DFT results

compound, symmetry, case, theory, result
SrHfIr2Al, "I-4m2, no. 119", "neutral Ir vacancy, 25-atom cell", DFT (PBEsol), density of states within about 0.4 eV of the Fermi energy 0.549 states/eV per atom
Ga3Al4BN8, Cm, "Sn substituting for Ga (site 2 of 2), 1 in 12", HSE06 hybrid DFT, substitution energy E_sub 3.9 eV
ordered Cd0.75Zn0.25S0.25Te0.75, "R3m, no. 160", -, DFT (PBEsol), B_0 46 GPa
(10-10) Sc4RuCu2Ga surface, "R-3m, no. 166", 5.3 Å film, HSE06 hybrid DFT, E_vac − E_F 3.4 eV